Within HSE06 on r2SCAN geometries, an O atom (bonded to 3 Ga at 1.84 to 1.89 Å) (the lower in coupling of 2 such) in amorphous Ga-Zn-O with Ga:Zn = 2:1 (quenched, defect-free, sample ID 3) (remark: such values missed their lab check; a learned potential made the glass) is found to have a C_Q (e²qQ/h) of ¹⁷O of 5.70 MHz.

Within LAK on r2SCAN geometries, an O atom (bonded to 3 Ga; 3.06 Å from the defect) at an O vacancy (charge 0; the missing O was bonded to 1 In and 3 Ga; nearest metals Ga at 1.5 Å, Ga at 2.0 Å, Ga at 2.4 Å, In at 2.5 Å and Ga at 3.2 Å) in amorphous 1:4:1 indium-gallium-zinc oxide (remark: such values missed their lab check; a learned potential made the glass) is found to have a C_Q (e²qQ/h) of ¹⁷O of 5.77 MHz.

Within LAK on r2SCAN geometries, an O atom (bonded to 1 Ga and 3 Zn; 2.76 Å from the defect) at interstitial H (charge -1; as a hydroxyl; nearest metals Zn at 2.4 Å, Ga at 2.4 Å, In at 2.7 Å, Zn at 2.8 Å and Zn at 2.8 Å) in amorphous 1:3:2 indium-gallium-zinc oxide (remark: such values missed their lab check; a learned potential made the glass; metals trap two of the electrons, and in HSE06 such forms are almost never as stable as charge +1) is found to have a C_Q (e²qQ/h) of ¹⁷O of -1.98 MHz.

Within r2SCAN meta-GGA, an O atom (bonded to 2 Ga and 1 Zn at 1.83 to 1.98 Å) in amorphous Ga-Zn-O with Ga:Zn = 5:1 (quenched, defect-free, sample ID 5) (remark: such values missed their lab check; a learned potential made the glass) is found to have a C_Q (e²qQ/h) of ¹⁷O of 5.48 MHz and a quadrupolar asymmetry parameter η_Q of 0.55.

An O atom (bonded to 3 In and 1 Ga; 3.67 Å from the defect) at interstitial H (charge +1; as a hydroxyl; nearest metals In at 2.5 Å, In at 2.6 Å, Ga at 2.6 Å, Zn at 2.7 Å and In at 2.7 Å) in amorphous 2:1:3 indium-gallium-zinc oxide was studied in r2SCAN meta-GGA (remark: such values missed their lab check; a learned potential made the glass), where its C_Q (e²qQ/h) of ¹⁷O equals 3.49 MHz and its quadrupolar asymmetry parameter η_Q equals 0.85.

An O atom (bonded to 1 Ga and 3 Zn; 2.78 Å from the defect) at an O vacancy (charge +2; the missing O was bonded to 2 Ga and 2 Zn; nearest metals Ga at 1.9 Å, Zn at 2.2 Å, Zn at 2.3 Å, Ga at 3.3 Å and Zn at 3.6 Å) in amorphous Ga-Zn-O with Ga:Zn = 1:1 was studied in LAK on r2SCAN geometries (remark: such values missed their lab check; a learned potential made the glass; includes a lasting rearrangement of the glass), where its C_Q (e²qQ/h) of ¹⁷O equals -4.43 MHz.

Within HSE06 on r2SCAN geometries, an O atom (of a hydroxyl; neighbours In at 2.17 Å (which has 6 O), In at 2.23 Å (6 O); H at 0.986 Å; 0.99 Å from the defect) at interstitial H (charge -1; as a hydroxyl; nearest metals Zn at 2.5 Å, In at 2.6 Å, In at 2.6 Å, Zn at 2.7 Å and In at 2.9 Å) in amorphous In-Zn-O with In:Zn = 2:1 (remark: such values missed their lab check; a learned potential made the glass; it may ionize in a larger cell; metals trap two of the electrons, and in HSE06 such forms are almost never as stable as charge +1; includes a lasting rearrangement of the glass) is found to have a C_Q (e²qQ/h) of ¹⁷O of -5.00 MHz and a quadrupolar asymmetry parameter η_Q of 0.73.

Within r2SCAN meta-GGA, an O atom (bonded to 4 Zn; 3.15 Å from the defect) at interstitial H (charge +1; as a hydroxyl; nearest metals Zn at 2.3 Å, Zn at 2.4 Å, Zn at 2.5 Å, Zn at 2.6 Å and In at 2.8 Å) in amorphous 1:3:6 indium-gallium-zinc oxide (remark: such values missed their lab check; a learned potential made the glass; includes a lasting rearrangement of the glass) is found to have a C_Q (e²qQ/h) of ¹⁷O of -1.94 MHz and a quadrupolar asymmetry parameter η_Q of 0.58.

Within LAK on r2SCAN geometries, an O atom (bonded to 2 In, 1 Ga and 1 Zn; 3.52 Å from the defect) at interstitial H (charge -1; as a hydroxyl; nearest metals Ga at 2.4 Å, Ga at 2.5 Å, In at 2.6 Å, Ga at 2.8 Å and In at 3.2 Å) in amorphous In-Ga-Zn oxide (In:Ga:Zn = 2:3:1) (remark: such values missed their lab check; a learned potential made the glass; the structure isn't a minimum in HSE06; metals trap two of the electrons, and in HSE06 such forms are almost never as stable as charge +1) is found to have a C_Q (e²qQ/h) of ¹⁷O of 2.18 MHz.

An O atom (bonded to 2 Ga and 1 Zn; 3.74 Å from the defect) at interstitial H (charge -1; as H on metal; nearest metals Ga at 1.6 Å, In at 2.2 Å, Zn at 2.6 Å, Zn at 2.7 Å and Ga at 3.6 Å) in amorphous 1:1:2 indium-gallium-zinc oxide was studied in HSE06 on r2SCAN geometries (remark: such values missed their lab check; a learned potential made the glass; usually not the lowest form at this charge; includes a lasting rearrangement of the glass), where its C_Q (e²qQ/h) of ¹⁷O equals 4.26 MHz.

An O atom (bonded to 1 In and 2 Ga; 2.88 Å from the defect) at an O vacancy (charge +2; the missing O was bonded to 2 In and 1 Ga; nearest metals Ga at 2.3 Å, In at 2.5 Å, In at 2.5 Å, Ga at 2.6 Å and In at 2.9 Å) in amorphous In-Ga-O with In:Ga = 3:1 was studied in r2SCAN meta-GGA (remark: such values missed their lab check; a learned potential made the glass; the sign means little, as η is near 1), where its C_Q (e²qQ/h) of ¹⁷O equals 4.28 MHz and its quadrupolar asymmetry parameter η_Q equals 0.95.

An O atom (bonded to 2 In and 1 Zn; 3.30 Å from the defect) at interstitial H (charge -1; as H on metal; nearest metals In at 1.9 Å, In at 2.0 Å, In at 2.8 Å, Zn at 3.0 Å and In at 3.2 Å) in amorphous In-Zn oxide (In:Zn = 5:1) was studied in LAK on r2SCAN geometries (remark: such values missed their lab check; a learned potential made the glass; usually not the lowest form at this charge; includes a lasting rearrangement of the glass), where its C_Q (e²qQ/h) of ¹⁷O equals 5.88 MHz.